O(2×1)/Mo(110) with threefold-hollow adsorption at θ_O = 0.5, surface Mo atom (bonded to O and 10 Mo, and to 2 O of the adsorbate; 1.1 Å below the adsorbate-free surface's top heavy atom) beside reacted RuO4 (split into O3Ru (on Mo) and O (on Mo)), 0.89 nm⁻² coverage | PBEsol ΔSCF on r2SCAN+rVV10 geometries (remark: its lab check passed, but had no case like this; other products may be lower) | binding energy of the Mo 3d5/2 photoemission line (zero at the Fermi level, calibrated using one measured line) 228.37 eV | Mo 3d5/2 core-level shift with respect to the substrate line 0.48 eV
amorphous SiO2 with 4.1 OH per nm², Mo atom (in a molecule with no bond to the surface; bonded to 6 C) of intact adsorbed Mo(CO)6, coverage 0.69 per nm² | HSE06 ΔSCF on r2SCAN+rVV10 geometries (remark: its lab check passed, but had no case like this; one small patch, and a learned potential made the glass; the surface is metastable, as it has a lower form; its calibration, in a metal, may not carry over; less sure for a transition metal in a compound) | BE(Mo 3d5/2) relative to E_vac of the surface prior to adsorption (single-line experimental calibration) 234.34 eV
Mo(110)/a-Al2O3/Mo(110), Mo atom (bonded to 10 Mo at 2.63 to 3.14 Å and 2 Al at 2.88 to 3.00 Å; in the electrode's outer plane) in a stack | r2SCAN ΔSCF (remark: atoms' shifts narrowly missed their lab check; one small model of the interface; the stack has a lower, rebuilt form) | molybdenum 3d5/2 photoelectron binding energy E_b below the Fermi level, calibrated to one experimental reference line 227.89 eV | E_B(Mo 3d) − mean E_B(Mo 3d, electrode interior) -0.19 eV
H–Si(100)(2×1) with one Si–H bond per dimer atom, Mo atom (in ClMoO2; bonded to 2 O and Cl, and to Si of the surface) of the adsorbed product of the step Si-H* + MoO2Cl2 → Si-MoO2Cl* + HCl, 0.85 nm⁻² coverage | HSE06 ΔSCF on r2SCAN+rVV10 geometries (remark: its lab check passed, but had no case like this; its calibration, in a metal, may not carry over; the product may have lower forms; less sure, as electrons probably drifted into a level that the hole pulls down; functionals disagree widely; less sure for a transition metal in a compound) | BE(Mo 3d5/2) relative to E_vac of the surface prior to adsorption (single-line experimental calibration) 236.01 eV